Computed values

Calculations on orthorhombic Sn₃Pt₃ScLu₂Li₃ in Imm2 with PET-OMAD-S (machine-learned potential) (remark: without LO-TO splitting) yield a highest optical phonon frequency at Γ of 359 cm-1.
Calculations on monoclinic ZrCaP₂O₈ in C2/m (same cell size and shape as SrZrP₂O₈) with r²SCAN+D3(BJ) (remark: without LO-TO splitting) yield a highest optical phonon frequency at Γ of 1194 cm-1.
With PBEsol, we obtain for rhombohedral GaTi₂N in R-3m a stiffness matrix element C13 of 100.8 GPa, a stiffness matrix element C33 of 298.9 GPa, a stiffness matrix element C44 of 100.5 GPa, a Poisson's ratio (Voigt–Reuss–Hill average) of 0.245, a polycrystalline longitudinal sound velocity of 7.216 km s⁻¹ and a transverse acoustic velocity v_T in polycrystalline form of 4.194 km s⁻¹.
With HSE06, we obtain for cubic CeO₂ (under uniaxial strain of +1.5% in the [001] direction, other dimensions fixed) a computed band gap of 3.43 eV. Experimentally, unstrained CeO2 (Fm-3m) has a band gap of 3.2 eV (approximate value).
Calculations on Cs2SnS2O8 in R-3m with TASK yield a computed band gap of 5.39 eV.
With MS-B86bl, we obtain for CuZrP2 in P4/nmm (remark: doubtful: the average over energy may be far from the value at the Fermi level itself, and can even change the other way) a near-Fermi-level density of states (DOS, window half-width ≈ 0.2 eV) of 0.320 states/eV per atom.
With PBEsol, we obtain for monoclinic WLuN₃ in P2₁/m a lowest zone-center optical phonon frequency (negative if imaginary) of 81.54 cm-1.
With rev-vdW-DF2, we obtain for hexagonal Zr₂Hf in P6/mmm (ε_biax = -1% in the (0001) plane) a near-Fermi-level density of states (DOS, window half-width ≈ 0.2 eV) of 0.738 states/eV per atom, an average v_F of 4.029 10⁵ m/s, an energy difference ΔE with respect to the unstrained lattice of 3.296 meV atom⁻¹ and a mean in-plane normal stress in the tension-positive convention of -2.476 GPa.
With r2SCAN, we obtain for tetragonal In₄AlPBi₄ in I-4m2 a computed band gap of 0.00 eV.
With PBEsol, we obtain for trigonal SnTi₂HfC₄ in P3m1 a lowest zone-center optical phonon frequency (negative if imaginary) of 72.62 cm-1.
Calculations on orthorhombic ordered BaS₀.₂Se₀.₈ in Immm with PBEsol yield a bulk elastic modulus of 41 GPa.
With r2SCAN, we obtain for monoclinic ordered Ca₂Pd₂Zn₀.₅Cd₀.₅ in C2/m a mean bond length between the Cd site and its 4 nearest neighbours of 2.736 Å.